DFT results

amorphous SiO2 with 4.1 OH/nm², reaction O-H* + RuO4 → O-RuO3(OH)* at a full inhibitor layer of HCOOH (bound by HCOOH + OH* → CHO2* + H2O; 4.1 per nm²), less one molecule per cell,, supercell area 1.45 nm², p_gas = 10 Pa
functional: transition-state theory on HSE06-D3(BJ)//r2SCAN+rVV10
remark: not checked against measurements; its electronic state is in doubt; one patch of a glass that a learned potential made; the product can fall back, so it assumes a further step that takes 1 s; the slab has a lower form; with estimated vibrations
log10(net TOF / s⁻¹) at 150 °C, without competing reactions: -25.4
log10(net TOF / s⁻¹) at 250 °C, without competing reactions: -22.9
log10(net TOF / s⁻¹) at 350 °C, without competing reactions: -21.2